{"compound": "scandium-doped HfO2, antipolar orthorhombic phase (Pbca), 12.5% of cation sites doped, 3.12% of oxygen sites vacant as compensation", "system": "clamped to the polar phase's (111) plane at +2% biaxial strain, in its own lowest orientation, one quasi-random Hf28Sc4O62 cell", "method": "HSE06 on r2SCAN+rVV10 geometries", "remark": "not checked against measurements", "highest occupied energy level vs. that of the ferroelectric Pca2_1 film, aligned on the anions [eV]": -0.10, "conduction-band-minimum shift from the polar Pca21 film's value, anion-aligned [eV]": 0.12}
{"compound": "tetragonal P42/nmc HfO2 with Be substituting 3.12% of the cation sites and charge-compensating vacancies on 1.56% of the O sites", "system": "clamped to the polar phase's (111) plane at +2% biaxial strain, in its own lowest orientation, one quasi-random Hf31BeO63 cell", "method": "HSE06 on r2SCAN+rVV10 geometries", "remark": "not checked against measurements; the tetragonal cell is distorted, and is tetragonal only on average", "highest occupied energy level vs. that of the ferroelectric Pca2_1 film, aligned on the anions [eV]": -0.14, "conduction-band-minimum shift from the polar Pca21 film's value, anion-aligned [eV]": 0.25}
{"compound": "tetragonal (P42/nmc) ZrO2 with Nd on 6.25% of the cation sites and compensating vacancies on 1.56% of the O sites", "system": "clamped to the polar phase's (111) plane at -2% biaxial strain, in its own lowest orientation, one quasi-random Zr30Nd2O63 cell", "method": "HSE06 on r2SCAN+rVV10 geometries", "remark": "not checked against measurements; 4f levels left out", "highest occupied energy level vs. that of the ferroelectric Pca2_1 film, aligned on the anions [eV]": -0.07, "conduction-band-minimum shift from the polar Pca21 film's value, anion-aligned [eV]": 0.38}
{"compound": "cerium-doped Hf0.5Zr0.5O2 in the polar Pca2_1 phase, Ce on 12.5% of cation sites", "system": "clamped to the polar phase's (001) plane at +2% biaxial strain, in its own lowest orientation, one quasi-random Hf14Zr14Ce4O64 cell", "method": "HSE06 on r2SCAN+rVV10 geometries", "remark": "not checked against measurements", "highest occupied energy level vs. that of the ferroelectric Pca2_1 film, aligned on the anions [eV]": -0.01, "conduction-band-minimum shift from the polar Pca21 film's value, anion-aligned [eV]": 0.05}
{"compound": "monoclinic (P21/c) Hf0.5Zr0.5O2 with uncompensated vacancies on 3.12% of the O sites", "system": "clamped to the polar phase's (001) plane at -2% biaxial strain, in its own lowest orientation, one quasi-random Hf16Zr16O62 cell", "method": "HSE06 on r2SCAN+rVV10 geometries", "remark": "not checked against measurements", "highest occupied energy level vs. that of the ferroelectric Pca2_1 film, aligned on the anions [eV]": 0.50, "conduction-band-minimum shift from the polar Pca21 film's value, anion-aligned [eV]": -0.12}
{"compound": "polar orthorhombic (Pca21) HfO2 with Gd on 6.25% of the cation sites and compensating vacancies on 1.56% of the O sites", "system": "clamped to the polar phase's (111) plane at +3% biaxial strain, in its own lowest orientation, one quasi-random Hf30Gd2O63 cell", "method": "HSE06 on r2SCAN+rVV10 geometries", "remark": "not checked against measurements; 4f levels left out", "highest occupied energy level vs. that of the ferroelectric Pca2_1 film, aligned on the anions [eV]": 0.00, "conduction-band-minimum shift from the polar Pca21 film's value, anion-aligned [eV]": 0.00}
{"compound": "monoclinic P21/c phase of ZrO2 with 1.56% uncompensated vacancies on the O sublattice", "system": "clamped to the polar phase's (111) plane at +2% biaxial strain, in its own lowest orientation, Zr32O63 cell", "method": "HSE06 on r2SCAN+rVV10 geometries", "remark": "not checked against measurements", "highest occupied energy level vs. that of the ferroelectric Pca2_1 film, aligned on the anions [eV]": -0.15, "conduction-band-minimum shift from the polar Pca21 film's value, anion-aligned [eV]": 0.01}
{"compound": "cerium-doped ZrO2 in the polar Pca2_1 phase, Ce on 12.5% of cation sites", "system": "clamped to the polar phase's (111) plane at +2% biaxial strain, in its own lowest orientation, one quasi-random Zr28Ce4O64 cell", "method": "HSE06 on r2SCAN+rVV10 geometries", "remark": "not checked against measurements", "highest occupied energy level vs. that of the ferroelectric Pca2_1 film, aligned on the anions [eV]": 0.00, "conduction-band-minimum shift from the polar Pca21 film's value, anion-aligned [eV]": 0.00}
{"compound": "polar orthorhombic (Pca21) Hf0.5Zr0.5O2 with Er on 6.25% of the cation sites and compensating vacancies on 1.56% of the O sites", "system": "clamped to the polar phase's (001) plane at 0% biaxial strain, in its own lowest orientation, one quasi-random Hf15Zr15Er2O63 cell", "method": "HSE06 on r2SCAN+rVV10 geometries", "remark": "not checked against measurements; 4f levels left out", "highest occupied energy level vs. that of the ferroelectric Pca2_1 film, aligned on the anions [eV]": 0.00, "conduction-band-minimum shift from the polar Pca21 film's value, anion-aligned [eV]": 0.00}
{"compound": "polar Pca2₁ phase of Hf0.5Zr0.5O2 with 6.25 cat.% Y and 6.25 cat.% Ta", "system": "clamped to the polar phase's (001) plane at +2% biaxial strain, in its own lowest orientation, one quasi-random Hf14Zr14Y2Ta2O64 cell", "method": "HSE06 on r2SCAN+rVV10 geometries", "remark": "not checked against measurements", "highest occupied energy level vs. that of the ferroelectric Pca2_1 film, aligned on the anions [eV]": -0.02, "conduction-band-minimum shift from the polar Pca21 film's value, anion-aligned [eV]": 0.00}
{"compound": "antipolar orthorhombic (Pbca) Hf0.5Zr0.5O2 with Ga on 12.5% of the cation sites and compensating vacancies on 3.12% of the O sites", "system": "clamped to the polar phase's (001) plane at +2% biaxial strain, in its own lowest orientation, one quasi-random Hf14Zr14Ga4O62 cell", "method": "HSE06 on r2SCAN+rVV10 geometries", "remark": "not checked against measurements; the polar phase is strongly distorted", "highest occupied energy level vs. that of the ferroelectric Pca2_1 film, aligned on the anions [eV]": 0.07, "conduction-band-minimum shift from the polar Pca21 film's value, anion-aligned [eV]": -0.01}
{"compound": "strontium-doped HfO2, antipolar orthorhombic phase (Pbca), 6.25% of cation sites doped, 3.12% of oxygen sites vacant as compensation", "system": "clamped to the polar phase's (111) plane at +2% biaxial strain, in its own lowest orientation, one quasi-random Hf30Sr2O62 cell", "method": "HSE06 on r2SCAN+rVV10 geometries", "remark": "not checked against measurements; the polar phase is strongly distorted", "highest occupied energy level vs. that of the ferroelectric Pca2_1 film, aligned on the anions [eV]": -0.11, "conduction-band-minimum shift from the polar Pca21 film's value, anion-aligned [eV]": 0.09}
{"compound": "polar orthorhombic (Pca21) Hf0.5Zr0.5O2 with Sn on 6.25% of the cation sites", "system": "clamped to the polar phase's (001) plane at +2% biaxial strain, in its own lowest orientation, one quasi-random Hf15Zr15Sn2O64 cell", "method": "HSE06 on r2SCAN+rVV10 geometries", "remark": "not checked against measurements", "highest occupied energy level vs. that of the ferroelectric Pca2_1 film, aligned on the anions [eV]": -0.02, "conduction-band-minimum shift from the polar Pca21 film's value, anion-aligned [eV]": 0.03}
{"compound": "strontium-doped Hf0.5Zr0.5O2, antipolar orthorhombic phase (Pbca), 3.12% of cation sites doped, 1.56% of oxygen sites vacant as compensation", "system": "clamped to the polar phase's (001) plane at -1% biaxial strain, in its own lowest orientation, one quasi-random Zr16Hf15SrO63 cell", "method": "HSE06 on r2SCAN+rVV10 geometries", "remark": "not checked against measurements", "highest occupied energy level vs. that of the ferroelectric Pca2_1 film, aligned on the anions [eV]": -0.11, "conduction-band-minimum shift from the polar Pca21 film's value, anion-aligned [eV]": 0.28}
{"compound": "P21/c monoclinic phase of HfO2 with La dopants on 6.25% of cation sites and Ta co-dopants on 6.25%", "system": "clamped to the polar phase's (001) plane at +2% biaxial strain, in its own lowest orientation, one quasi-random Hf28La2Ta2O64 cell", "method": "HSE06 on r2SCAN+rVV10 geometries", "remark": "not checked against measurements", "highest occupied energy level vs. that of the ferroelectric Pca2_1 film, aligned on the anions [eV]": 0.07, "conduction-band-minimum shift from the polar Pca21 film's value, anion-aligned [eV]": -0.07}
{"compound": "scandium-doped ZrO2, antipolar orthorhombic phase (Pbca), 12.5% of cation sites doped, 3.12% of oxygen sites vacant as compensation", "system": "clamped to the polar phase's (001) plane at 0% biaxial strain, in its own lowest orientation, one quasi-random Zr28Sc4O62 cell", "method": "HSE06 on r2SCAN+rVV10 geometries", "remark": "not checked against measurements", "highest occupied energy level vs. that of the ferroelectric Pca2_1 film, aligned on the anions [eV]": -0.10, "conduction-band-minimum shift from the polar Pca21 film's value, anion-aligned [eV]": -0.06}
{"compound": "tetragonal P42/nmc Hf0.5Zr0.5O2 with Ba substituting 3.12% of the cation sites and charge-compensating vacancies on 1.56% of the O sites", "system": "clamped to the polar phase's (001) plane at +1% biaxial strain, in its own lowest orientation, one quasi-random Zr16Hf15BaO63 cell", "method": "HSE06 on r2SCAN+rVV10 geometries", "remark": "not checked against measurements; the tetragonal cell is distorted, and is tetragonal only on average", "highest occupied energy level vs. that of the ferroelectric Pca2_1 film, aligned on the anions [eV]": -0.06, "conduction-band-minimum shift from the polar Pca21 film's value, anion-aligned [eV]": 0.34}
{"compound": "HfO2 + 12.5 at.% Ce (cation basis), orthorhombic Pbca, antipolar", "system": "clamped to the polar phase's (111) plane at -2% biaxial strain, in its own lowest orientation, one quasi-random Hf28Ce4O64 cell", "method": "HSE06 on r2SCAN+rVV10 geometries", "remark": "not checked against measurements", "highest occupied energy level vs. that of the ferroelectric Pca2_1 film, aligned on the anions [eV]": -0.12, "conduction-band-minimum shift from the polar Pca21 film's value, anion-aligned [eV]": -0.02}